First-principles data

According to r²SCAN, Cu₃RhNi (Imm2, #44) (using the CoNiCu₃ cell parameters) has a mean distance to the closest neighbouring atom of 2.458 angstrom and an avg. NN distance at the Rh site (12 neighbors) of 2.531 angstrom. At the r²SCAN level, PbAuSb (F4̄3m, #216) shows a K0 of 68 GPa. At the DFT-LDA level, Sc2C (P-3m1) shows an electronic DOS in a window of about ±0.2 eV centered on the Fermi energy of 0.928 states/eV per atom and an average Fermi velocity of 2.105 10⁵ m/s. At the GGA-PBEsol level, KAsHf₂O₆ (Amm2, #38) (under an applied pressure of 6 GPa) shows a hole eff. mass (directional harmonic avg.) of 1.772 m0. According to GGA-PBEsol, Pd₅Ru₄ (I4/mmm, #139) has a ΔHf of 0.1 eV atom⁻¹. According to DFT-LDA, CuPd₂Pt₃ (P3̄m1, #164) (under an applied pressure of 3 GPa) has an electronic DOS in a window of about ±0.2 eV centered on the Fermi energy of 1.445 states/eV per atom. According to HSE, BeCs₄AsP (R3m, #160) has a ΔHf of -0.4 eV atom⁻¹. At the vdW-DF2 level, C₂₈H₃₀O₂S₂ (P1̄, #2) (under an applied pressure of 1.5 GPa) shows an electron effective mass of 1.41 m0. According to GFN1-xTB (tight binding), ordered In₀.₅Ga₀.₂₅Al₀.₂₅P (R3m, #160) (+1.6% biaxial strain parallel to (0001)) has a strain energy per atom of 4.755 meV atom⁻¹ and an average in-plane stress (tensile positive) of 1.979 GPa. At the optPBE-vdW level, NbHf₃N₄ (Fmmm, #69) (remark: doubtful: it includes the strain energy of another functional's geometry) shows a ΔHf of -1.7 eV atom⁻¹. At the LDA (VWN) level, rock-salt gallium monoarsenide shows an electronic DOS in a window of about ±0.2 eV centered on the Fermi energy of 0.555 states/eV per atom and an average Fermi velocity of 9.508 10⁵ m/s. At the r²SCAN level, ordered Mo₁.₅W₁.₅Si (R32, #155) (-1% biaxial strain parallel to (0001)) shows an out-of-plane strain normal to (0001) of 0.894 %. At the r²SCAN level, RuCaBa₂Se₆ (I4/m, #87) (+2.4% biaxial strain parallel to (001)) shows an electronic DOS in a window of about ±0.2 eV centered on the Fermi energy of 0.535 states/eV per atom, a spin polarization P close to the Fermi level of -45.61 %, a maximum local spin moment of 0.899 μ_B, a strain energy per atom of 12.00 meV atom⁻¹ and an average in-plane stress (tensile positive) of 1.883 GPa. At the GGA-PBEsol level, CoP2 (Pa-3) shows an electronic DOS in a window of about ±0.4 eV centered on the Fermi energy of 0.750 states/eV per atom. At the PET-MAD-S 1.6+D3(BJ) (machine-learned potential) level, NbKN₂ (Fd3̄m, #227) shows a Hill shear modulus of 26.21 GPa, an E_VRH of 72.18 GPa, a C11 of 114.8 GPa, a C12 of 89.08 GPa, a C44 of 42.06 GPa and a Poisson's ratio (Hill) of 0.377. At the GGA-PBEsol level, Fe8Pt6CoPd (P-1) (at 15 GPa) shows a net spin moment of 1.6 μB per atom.